Formula & Space group & System & Functional & Remark & Result \\
\hline
Al3Co & P4_2/mnm, #136 & (100) facet, 9.3 Å slab & r2SCAN & - & workfunction 4.3 eV \\
TiSi4C5 & Imm2, #44 & N_C (next to 4 Si), substitution level 1/25 & HSE06 & - & computed maximum bandgap in the neighbourhood of the Fermi energy 2.014 eV; computed E_LUMO − E_HOMO 0.000 eV \\
Sb4Se3 & R-3m, #166 & neutral H_i, supercell size: 28 atoms, chemical potential limit: Se-rich & SevenNet-0 (machine-learned potential) & doubtful: it includes the strain energy of another functional's geometry & ΔEf 0.9 eV \\
GaLa2Si5 & Amm2, #38 & - & HSE06 & - & density of states within about 0.4 eV of the Fermi energy 0.335 states/eV per atom; Γ-point frequency of the computational cell's topmost phonon branch 376.8 cm-1 \\
ordered Ge0.5Si4.5C & Pmm2, #25 & P_Si (site 2 of 9), substitution level 1/36 & LDA & doubtful: it includes the strain energy of another functional's geometry & ΔE_sub -0.4 eV \\
Ag2MgTeSe4 & Imma, #74 & - & v2-sregTM & - & density of states within about 0.4 eV of the Fermi energy 0.309 states/eV per atom \\
Co3Mo2Nb2 & P3m1, #156 & - & HSE06 & - & E_f 0.3 eV per atom \\
Al4InAsSb3P & Cm, #8 & - & PET-OMat-S (machine-learned potential) & - & E_f -0.2 eV per atom \\
TiZr2S6 & - & freestanding sheet & HSE06 & - & ionization potential (IP) 6.9 eV \\
Pt2TaSSe5 & P3m1, #156 & Sb_S, substitution level 1/4 & sX-LDA & - & density of states within about 0.4 eV of the Fermi energy 0.267 states/eV per atom \\
InCaClBr2 & Cmcm, #63 & neutral V_Br, cell size N_atoms = 30 & LDA & - & total spin magnetic moment of the cell 0.999 Bohr magnetons; maximum spin magnetic moment on a single atom 0.098 Bohr magnetons \\
Ga5Zn3Sr2 & P-4m2, #115 & neutral V_Zn (5-fold site), cell size N_atoms = 30 & LDA & - & density of states within about 0.4 eV of the Fermi energy 0.374 states/eV per atom \\